Computed values

Q: What does r2SCAN, Reuss's bound at 300 K give for O3-NaScO2?
A: The Reuss bulk modulus at 300 K by r2SCAN is 103.9 GPa.